Task: estimate the HISS+SOC result for Mg2SSe [R-3m].
Answer: calculated band gap 3.26 eV

Q: What does SCAN give for YZrNb2Ge2 [No. 99]?
A: The average volume per atom is 19.9 Å^3/atom.

Task: estimate the DFT-r2SCAN result for InLaTe2 [No. 160].
Answer: lowest zone-centre optic mode frequency (negative when imaginary) 41.95 1/cm

Q: What does r²SCAN+rVV10 give for Ru4NiPd3P4 [P-43m]?
A: The calculated band gap is 0.00 eV.

Q: What does DFT-HSE06 give for CsLi2VO4 [No. 121]?
A: The calculated band gap is 4.88 eV.

Task: estimate the DFT-r2SCAN result for Cd4SnS5 [No. 139] (at a pressure of 1 GPa).
Answer: cell length a 3.900 Å, c-axis lattice parameter 27.35 Å, crystal density 5.815 g cm⁻³, mean nearest-neighbour distance 2.697 Å, minimum distance from S to its nearest neighbors 2.681 Å and longest S–neighbour distance in the first coordination sphere 2.820 Å

Q: What does RS-DDH give for ordered MgSn0.5Ge0.5O3 [No. 12]?
A: The calculated band gap is 5.08 eV.

Q: What does DFT-PBEsol give for V3P [No. 223]?
A: The lowest zone-centre optic mode frequency (negative when imaginary) is 232.4 1/cm, the electron-phonon coupling constant λ is 0.294 and the electron mean free path λ (300 K) is 5.144 nm.

Task: estimate the DFT-PBEsol result for Al3PAs2 [No. 44].
Answer: average volume per atom 22.1 Å^3/atom

Task: estimate the DFT-HSE06 result for WCrO4 [No. 71].
Answer: average volume per atom 10.4 Å^3/atom

Task: estimate the LDA (VWN) result for ScPdAs [F-43m] (remark: doubtful).
Answer: electron effective mass m* 0.24 m_0

Task: estimate the DFT-PBEsol result for Mn2OSe [No. 122] (same cell size and shape as Cd2OSe) (remark: without LO-TO splitting).
Answer: highest phonon wavenumber at q = 0 (without LO–TO splitting) 315 1/cm

Q: What does DFT-PBEsol give for L10 NiPd?
A: The lowest zone-centre optic mode frequency (negative when imaginary) is 194.6 1/cm.

Task: estimate the TASK result for SnCd5S2Te4 [No. 8].
Answer: D(E) averaged from about 0.4 eV below to about 0.4 eV above E_F 0.071 states/eV per atom

Q: What does DFT-r2SCAN give for Au2HgSiS2Se2 [Fmm2]?
A: The formation energy is -0.21 eV atom⁻¹.

Q: What does DFT-PBEsol give for BaSrHf3S8 [No. 8]?
A: The transverse wave speed c_T in a polycrystalline solid is 1.870 km s⁻¹ and the Debye temperature Θ_D from the average sound velocity is 212.6 K.